Computed values

hydroxylated (0001) surface of α-Al2O3 with a bridging OH density of 15.3 nm⁻², reaction O-H* + O-GaEt2* → (O)2GaEt* + C2H6 (later ligand exchange; following O-H* + GaEt3 → O-GaEt2* + C2H6; the grafted Ga is bonded to one O and one OH of the surface), in-plane supercell area 1.37 nm² / RPBE//r2SCAN+rVV10 (remark: not checked against measurements) / net reaction energy to the desorbed, separated products -1.05 eV / ΔE_rxn (separated products, best site found) -1.33 eV / reaction energy to the adsorbed products, before desorption -0.87 eV / desorption energy E_des (gaseous product) -0.18 eV